DFT results

According to MS2, CSiO4 (space group P321) has a hole mass (harmonic mean over directions) of 1.611 m_e.
At the PBEsol level, Cs2FBr (space group Fm-3m) shows a hole mass (harmonic mean over directions) of 2.071 m_e.
At the revPBE+D3(BJ) level, Li4NH (space group I41/a) (+2% biaxial strain in the (100) plane, other dimensions held) shows a hole mass (harmonic mean over directions) of 2.573 m_e.
According to PBE, Sr3PbF8 (space group Pm-3m) has a hole mass (harmonic mean over directions) of 2.632 m_e, a shear modulus (Hill average) of 29.11 GPa, a Young's modulus (Hill average) of 76.12 GPa, an elastic constant C11 of 112.2 GPa and an elastic constant C12 of 42.72 GPa.
At the WC level, YScInN3 (space group C2/m) (at 12 GPa) shows a hole mass (harmonic mean over directions) of 0.564 m_e.
According to PBEsol, boron nitride (space group P63/mmc) (under biaxial strain of +1.2% in the (0001) plane) (remark: doubtful) has a hole mass (harmonic mean over directions) of 1.129 m_e.
According to rSCAN, a sheet of ZrSSe has a hole mass (harmonic mean over directions) of 0.232 m_e.
According to optB88-vdW, SnGe2Si3N8 (space group Pm) has a hole mass (harmonic mean over directions) of 1.429 m_e.
According to PBEsol, Sr2OCl2 (space group Cmmm) (remark: doubtful) has a hole mass (harmonic mean over directions) of 1.936 m_e.
At the r²SCAN level, AlB3N4 (space group P-4m2) (+3% biaxial strain in the (110) plane, other dimensions held) shows a hole mass (harmonic mean over directions) of 0.731 m_e, an energy relative to the unstrained cell of 28.68 meV/atom and a mean in-plane stress, positive in tension of 21.46 GPa.
At the PBE+D3(BJ) level, Ga4TeSe2S (space group P3m1) shows a hole mass (harmonic mean over directions) of 0.239 m_e.
Experimentally, SiC (6H, P63mc) has a hole mass of 1 m_e. According to PBEsol, 8H-SiC (space group P63mc) has a hole mass (harmonic mean over directions) of 0.626 m_e.
At the SCAN level, glaserite-type K3NaSe2O8 (space group P-3m1) (-3% uniaxial strain along [1-100]) (remark: doubtful) shows a hole mass (harmonic mean over directions) of 2.987 m_e.
At the PBEsol level, InAl2GaPAs3 (space group Pm) (+1.5% biaxial strain parallel to (001), zero out-of-plane strain) (remark: doubtful) shows a hole mass (harmonic mean over directions) of 0.148 m_e.
At the LAK level, BaCaZr2O6 (space group P4/mmm) (on the lattice of BaSrZr2O6) (remark: doubtful) shows a hole mass (harmonic mean over directions) of 1.362 m_e.
At the LDA level, delafossite copper indium oxide (space group R-3m) (remark: doubtful) shows a hole mass (harmonic mean over directions) of 2.518 m_e.
According to PBE+D3(BJ), Cs3BrI2 (space group C2/m) (at 3 GPa) has a hole mass (harmonic mean over directions) of 0.923 m_e.
At the PBE level, Mg2GeSiN4 (space group Pc) shows a hole mass (harmonic mean over directions) of 1.496 m_e.
At the PBE+D3 level, Bi4PO4I (space group C2/m) (remark: doubtful: the gap is so narrow that the bands may be inverted) shows a hole mass (harmonic mean over directions) of 0.351 m_e.
According to PBEsol, ScCu3Se3 (space group R-3) (-1.5% biaxial strain in the (0001) plane) has a hole mass (harmonic mean over directions) of 0.275 m_e, an energy relative to the unstrained cell of 3.768 meV/atom and a mean in-plane stress, positive in tension of -2.215 GPa.
According to PBE, GaAlO3 (space group Cm) (remark: doubtful) has a hole mass (harmonic mean over directions) of 4.080 m_e.
At the PBE+D3(BJ) level, diopside (calcium magnesium metasilicate) shows a hole mass (harmonic mean over directions) of 2.224 m_e.
According to SCAN, chalcopyrite silver aluminum telluride (under biaxial strain of +1.5% in the (001) plane) has a hole mass (harmonic mean over directions) of 0.290 m_e.
At the PBEsol level, Sr2AlNbO6 (space group P4/mmm) (+1.5% uniaxial strain along [100], other dimensions held) (remark: doubtful) shows a hole mass (harmonic mean over directions) of 1.375 m_e.